Within r2SCAN+rVV10, F on Se's site in free-standing monolayer GeSe (puckered) (remark: a lower bound, as the guest's own compounds aren't counted; not checked against measurements) is found to have an energy of formation when neutral, germanium-rich, taking fluorine from F2 gas of -1.61 eV and an energy of formation when neutral, selenium-rich, taking fluorine from F2 gas of -1.44 eV. Mo_W in free-standing monolayer 2H-WSe2 under 4% biaxial tensile strain was studied in DFT-HSE06 (remark: not checked against measurements), where its zero-charge formation energy from bcc Mo and bcc W metals equals -0.39 eV. Within r2SCAN+rVV10, substitutional CH at the Se site in a freestanding GaSe monolayer (remark: not checked against measurements) is found to have a formation energy when neutral (from graphite, H2 gas and solid Se) of 2.94 eV. Sb substitutional at the Se site of freestanding single-layer 1T-ZrSe2 was studied in r2SCAN+rVV10 (remark: a lower bound, as the guest's own compounds aren't counted; not checked against measurements), where its zero-charge defect formation energy, zirconium-rich growth conditions, solid Sb as reference phase equals 0.66 eV and its zero-charge defect formation energy, selenium-rich growth conditions, solid Sb as reference phase equals 2.91 eV.